DFT results

We ran PBEsol on KInSe2 (I-4m2) and found that its Debye characteristic temperature from elastic data is 184.7 K. When ZrPt2SSe5 (P3m1) is calculated with r2SCAN+rVV10, the average DOS within approximately ±0.2 eV of the Fermi level is 0.102 states/eV per atom. We ran HSE06+BSE on alpha-AgGaO2 (R-3m) and found that its n_BSE(589 nm) is 2.525. When Zn6HfO8 (Fm-3m) is calculated with MACE-MPA-0 (machine-learned potential), the frequency of the lowest Γ-point optical mode (negative values denote imaginary frequencies) is 57.45 cm-1. When Nb3Mo2Ru (P4/mmm) is calculated with r²SCAN, the average DOS within approximately ±0.4 eV of the Fermi level is 0.593 states/eV per atom and the Γ-point frequency of the computational cell's topmost phonon branch is 265.0 cm-1. We ran HSE06 on K2Ba2BiSb (P-4m2) and found that its frequency of the lowest Γ-point optical mode (negative values denote imaginary frequencies) is 29.48 cm-1. We ran PET-OMat-S (machine-learned potential) on MoPd8 (I4/mmm) and found that its V/N is 15.2 Å³ per atom. When Al3As2Sb (P3m1) (+1% (0001) biaxial strain) is calculated with r²SCAN, the frequency of the lowest Γ-point optical mode (negative values denote imaginary frequencies) is 57.94 cm-1, the average lattice thermal conductivity at 300 K is 45.06 W m⁻¹ K⁻¹, the κ_lat ⊥ c at 300 K is 51.03 W m⁻¹ K⁻¹, the c-axis component of the lattice thermal conductivity tensor at 300 K is 33.12 W m⁻¹ K⁻¹ and the Tr(κ_L)/3 at 300 K with zero isotopic mass variance is 45.90 W m⁻¹ K⁻¹.